Computed values

4-atom cobalt nucleus on the clean AlN(10-10) surface, most favorable lying-down configuration; r²SCAN+rVV10; min. d(Co–Co), intracluster 2.13 angstrom; d_min(N_surf) 1.88 angstrom; Σq_Bader over the cluster atoms 0.03 e; total Hirshfeld spin moment of the cluster 8.4 Bohr magnetons; adhesion energy from a single-point free-cluster reference at the supported geometry (positive if bound) 7.50 eV
HfZrO4 (space group Pc), interstitial N, net spin 1 μB at charge -2 and 0 μB at charge -3; DD-r²SCAN (remark: one charge is never the lowest (negative U); the same atoms are lower as another defect; such values missed their lab check); emission bandwidth at 0 K for electron capture by a center of charge -2 0.60 eV
the reaction Ru(cyclo[CH2CHCHCHCHCH])(C6H6)* → Ru(C6H6)* + cyclo[CH2CHCHCHCHCH]* on Ru(0001); harmonic transition-state theory on optB88-vdW//rev-vdW-DF2 (remark: the same calculation in rev-vdW-DF2 missed its lab check on barriers; an adsorbate's ring lies on the surface, and has nearly left its metal; the barrier may be far too high, as the path may not begin at the reactant's lowest pose); log10 of the forward rate coefficient in s⁻¹ at 200 °C 6.3; log10 of the forward rate coefficient in s⁻¹ at 300 °C 7.7; log10 of the forward rate coefficient in s⁻¹ at 400 °C 8.7
amorphous In-Ga-O with In:Ga = 1:1, Ga atom (neighbours O at 1.79, 1.83 and 1.84 Å; nearest metal Ga at 2.75 Å; 2.03 Å from the defect) at an O vacancy holding one H (charge 0; as H on metal; the missing O was bonded to 1 In and 2 Ga; nearest metals Ga at 2.0 Å, Ga at 2.3 Å, In at 2.4 Å, In at 2.7 Å and In at 3.5 Å); HSE06 on r²SCAN geometries (remark: a learned potential made the glass; this form is never the stable one in HSE06); integrated s spin density within the atom's PAW sphere 0.036 electrons; p-orbital spin population in the atom's PAW sphere 0.071 electrons; l = 2 spin population in the atom's PAW augmentation sphere 0.019 electrons
aminated m-HfO2(001) carrying 3.8 μ2-NH2 and 3.8 μ2-OH per nm², band of the Mo-Cl stretch of Cl bonded to Mo (mixed with the skeletal bend at Hf bonded to N and six O; one mode per cell) at the reacting site after the step N-H* + MoO2Cl2 → N-MoO2Cl* + HCl, simulation cell of 1.1 nm²; rev-vdW-DF2 (remark: not checked against measurements; the product may have lower forms; less sure, as it couples to atoms that were held); IR intensity per cell with the field normal to the surface 25 km/mol
hydroxylated β-Ga2O3(010), with 5.8 terminal OH and 5.8 bridging OH per nm², surface O atom (bonded to H and Ga, and to Zn of the adsorbate; 0.2 Å below the adsorbate-free surface's top heavy atom; one of 2 alike) beside the adsorbed product of the step O-H* + O-ZnEt* → (O)2Zn* + C2H6 (earlier: ZnEt2 binds at O-H and loses Et as C2H6), coverage 0.73 per nm²; r²SCAN ΔSCF on r²SCAN+rVV10 geometries (remark: its lab check passed, but had no case like this; the product may have lower forms); EB(O 1s) (adsorbate-free surface E_vac = 0, calibrated to one experimental line) 537.34 eV; O 1s BE shift from the substrate signal 1.60 eV; initial-state contribution to the O 1s core-level shift relative to the substrate peak 0.68 eV; final-state contribution to the O 1s core-level shift relative to the substrate peak 0.92 eV
bare Au(111), ordered monolayer of the alkyne C8H6 (R-C≡CH → RCC* + ½ H2, R = phenyl), 4.58 molecules per nm², 2 per cell; rev-vdW-DF2 (remark: without the herringbone reconstruction); average number of bonds formed with the substrate 3 per molecule; mean bond length between adsorbate C and surface Au 2.23 angstrom
first transition state of Ge-O bond breaking in the wet etching of GeO2 by aqueous OH⁻ (cluster model Ge(OH)3-OGe(OH)3), 1 further explicit water, etchant at 1 mol/L, associative path; at this point: Ge-O forms and H transfer; B3LYP-D4/C-PCM; distance between the central Ge and the leaving O 1.810 angstrom; imaginary frequency magnitude 687 cm^-1; incipient Ge–O bond length 2.098 angstrom; forming bond–leaving group bond angle 87 deg